Simulation summary

When rhombohedral ScIn2AlO6 (R3) (R3 order with 46% unlike pairs) is calculated with PBEsol, the relative energy vs. the R3 ordering with 42% heteroatomic pairs is 0.141 meV atom⁻¹.